Simulation summary

We ran r2SCAN+rVV10 on In3Sn3Se8 (R-3m) and found that its position of the reflectivity dip is 440 nm and its reflectance R(λ_dip) is 34 %.
We ran r2SCAN meta-GGA on monoclinic Pd3Au2Al4 (C2/m) and found that its position of the reflectivity dip is 530 nm and its reflectance R(λ_dip) is 42 %.
When rhombohedral Sc4Rh2AuIn (R-3m) is calculated with r2SCAN meta-GGA, the position of the reflectivity dip is 570 nm and the reflectance R(λ_dip) is 31 %.
When Ti3C2 (C2/m) is calculated with r2SCAN meta-GGA, the position of the reflectivity dip is 410 nm and the reflectance R(λ_dip) is 39 %.
When La4Ni3O10 (Cmce) is calculated with r2SCAN+U, the position of the reflectivity dip is 610 nm and the reflectance R(λ_dip) is 10 %.
When tetragonal Ca2ScAg2 (P4/mbm) is calculated with r2SCAN meta-GGA, the position of the reflectivity dip is 690 nm and the reflectance R(λ_dip) is 63 %.
When orthorhombic NbIrPd (Cmcm) is calculated with r2SCAN meta-GGA, the position of the reflectivity dip is 720 nm and the reflectance R(λ_dip) is 54 %.
We ran r2SCAN meta-GGA on Ba2CaPtO6 (Fm-3m) and found that its position of the reflectivity dip is 500 nm and its reflectance R(λ_dip) is 3 %.
We ran r2SCAN meta-GGA on tetragonal CaScAu2 (P4/mmm) and found that its position of the reflectivity dip is 520 nm and its reflectance R(λ_dip) is 31 %.
We ran r2SCAN meta-GGA on orthorhombic LaCuGa (Pnma) and found that its position of the reflectivity dip is 600 nm and its reflectance R(λ_dip) is 54 %.
We ran r2SCAN meta-GGA on LaPdPtSi (P4/nmm) and found that its position of the reflectivity dip is 420 nm and its reflectance R(λ_dip) is 37 %.
When cubic TiPdPtIn (F-43m) is calculated with r2SCAN meta-GGA, the position of the reflectivity dip is 440 nm and the reflectance R(λ_dip) is 37 %.
We ran r2SCAN meta-GGA on cubic Cu3TiSe4 (P-43m) and found that its position of the reflectivity dip is 390 nm and its reflectance R(λ_dip) is 24 %.
When Ca2AgGa4Al3 (P-4m2) is calculated with r2SCAN meta-GGA, the position of the reflectivity dip is 570 nm and the reflectance R(λ_dip) is 53 %.
We ran r2SCAN+rVV10 on monoclinic Sr2Pt2Bi (C2/c) and found that its position of the reflectivity dip is 690 nm and its reflectance R(λ_dip) is 42 %.
We ran r2SCAN meta-GGA on tetragonal KAu4In2 (I4/mcm) and found that its position of the reflectivity dip is 640 nm and its reflectance R(λ_dip) is 51 %.
When Zr2Ir5Sn (Pbam) is calculated with r2SCAN meta-GGA, the position of the reflectivity dip is 690 nm and the reflectance R(λ_dip) is 53 %.
We ran r2SCAN meta-GGA on tetragonal Ca2Pd3AlSi4 (P-4m2) and found that its position of the reflectivity dip is 440 nm and its reflectance R(λ_dip) is 33 %.
We ran r2SCAN meta-GGA on cubic PdAgAuIn (F-43m) and found that its position of the reflectivity dip is 430 nm and its reflectance R(λ_dip) is 28 %.
We ran r2SCAN meta-GGA on tetragonal Hf4CuAu (P4/mmm) and found that its position of the reflectivity dip is 650 nm and its reflectance R(λ_dip) is 49 %.
When orthorhombic ScNb3Ru4 (Pmmm) is calculated with r2SCAN meta-GGA, the position of the reflectivity dip is 750 nm and the reflectance R(λ_dip) is 52 %.
When Sr4LaY3Te8 (R-3m) is calculated with r2SCAN+rVV10, the position of the reflectivity dip is 650 nm and the reflectance R(λ_dip) is 10 %.
We ran r2SCAN+rVV10 on RhIrTe4 (P2/m) and found that its position of the reflectivity dip is 700 nm and its reflectance R(λ_dip) is 49 %.
We ran r2SCAN meta-GGA on cubic HfCoNiZn (F-43m) and found that its position of the reflectivity dip is 390 nm and its reflectance R(λ_dip) is 36 %.
We ran r2SCAN meta-GGA on orthorhombic FeAl3 (Cmcm) and found that its position of the reflectivity dip is 690 nm and its reflectance R(λ_dip) is 40 %.
We ran r2SCAN meta-GGA on cubic HfRh2Cu (Fm-3m) and found that its position of the reflectivity dip is 560 nm and its reflectance R(λ_dip) is 43 %.
When orthorhombic Sr2Pt2Cu (Immm) is calculated with r2SCAN meta-GGA, the position of the reflectivity dip is 430 nm and the reflectance R(λ_dip) is 39 %.
We ran r2SCAN meta-GGA on tetragonal Sm2Pd2Pb (P4/mbm) and found that its position of the reflectivity dip is 530 nm and its reflectance R(λ_dip) is 46 %.
When orthorhombic Sr2PdZn2 (Amm2) is calculated with r2SCAN meta-GGA, the position of the reflectivity dip is 440 nm and the reflectance R(λ_dip) is 44 %.
We ran r2SCAN meta-GGA on cubic NbCoRuZn (F-43m) and found that its position of the reflectivity dip is 520 nm and its reflectance R(λ_dip) is 52 %.
When cubic LiY3S4 (Pm-3m) is calculated with r2SCAN meta-GGA, the position of the reflectivity dip is 470 nm and the reflectance R(λ_dip) is 4 %.
We ran r2SCAN meta-GGA on rhombohedral EuZrAs2 (R-3m) and found that its position of the reflectivity dip is 410 nm and its reflectance R(λ_dip) is 32 %.